With HSE06-D3(BJ)//r2SCAN+rVV10 with a ωB97M-V cluster correction, we obtain for the etch step (*Si)(*SiH)2Si• + SF4(g) → (*Si)(*SiH)2SiF + SF3(g) (the dangling bond taking F from SF4) on (110)-oriented silicon in which every top surface atom carries one H atom (1.25 nm² cell) (remark: not checked against measurements; a structure isn't fully relaxed) a ΣE(isolated products) − ΣE(isolated reactants) of -1.71 eV.

With r2SCAN meta-GGA, we obtain for Si at the In position adjacent to a P vacancy defect ($\mathrm{Si_{In}}$–$\mathrm{Vac_{P}}$) in ZB indium phosphide (charge +1, Cs symmetry) an average Si–P bond length (3 bonds of the defect Si, 64-site supercell, single k-point) of 2.282 Å and a total spin magnetic moment of 1 Bohr magnetons.

With HSE06-D3(BJ)//r2SCAN+rVV10, we obtain for the ligand transfer F* + SiBr4 → Br* + SiFBr3, which hands Br to a top Al atom (originally bonded to 5 F) on 5-fold site of α-AlF$_3$(01$\bar{1}$2) (1.92 nm² cell) (remark: not checked against measurements; the ligand ends on another atom) a reaction energy from the deepest bound state found to the separated products of 1.04 eV.

Calculations on monoclinic (P21/c) Hf0.5Zr0.5O2 with Sr on 6.25% of the cation sites and compensating vacancies on 3.12% of the O sites (clamped to the polar phase's (001) plane at -2% biaxial strain, in its own lowest orientation, one quasi-random Hf15Zr15Sr2O62 cell) with DFT-LDA (remark: not checked against measurements) yield a ΔE relative to the polar Pca2_1 film of -6.9 meV per formula unit.

With r2SCAN with a full core hole, we obtain for an O atom (of a hydroxyl; neighbours Ga at 1.87 Å (which has 4 O), Zn at 2.10 Å (5 O); H at 0.985 Å; 0.98 Å from the defect) at interstitial H (charge +1; as a hydroxyl; nearest metals Ga at 2.4 Å, Ga at 2.8 Å, Ga at 2.8 Å, Zn at 2.8 Å and Ga at 2.9 Å) in amorphous indium gallium zinc oxide with an atomic ratio of In:Ga:Zn = 1:2:1 (1 eV broadening, energy scale calibrated to ZnO's measured peak) (remark: not checked against measurements; a learned potential made the glass; includes a lasting rearrangement of the glass) an oxygen K-shell absorption cross-section σ at the spectrum's only peak of 1.16 Mb.

Calculations on an O atom (bonded to 1 In and 3 Ga at 1.90 to 2.22 Å) in amorphous indium gallium zinc oxide with an atomic ratio of In:Ga:Zn = 3:2:1 (defect-free, quenched sample 4) with HSE06 on r2SCAN geometries (remark: such values missed their lab check; a learned potential made the glass) yield a ¹⁷O NMR quadrupolar coupling parameter C_Q of 4.00 MHz.

Calculations on an N atom (bonded to 2 C and Zr, and to Ga of the surface; one of 2 alike) of intact adsorbed Zr(NMe2)4 on bare GaAs(110) surface (coverage 0.74 per nm²) with PBEsol ΔSCF on r2SCAN+rVV10 geometries (remark: its lab check passed, but had no case like this) yield a binding energy E$_b$ of the nitrogen 1s level with respect to the vacuum level of the surface without adsorbates (calibrated to one measured line) of 403.78 eV.

Calculations on the gas-phase dissociation Ti(NMe2)3(OSiH3) → Ti(NMe2)3 + SiH3O with ωB97M-V//ωB97X-D3(BJ) (remark: not checked against measurements) yield a ΔE$_{diss}$(0 K) of 5.24 eV.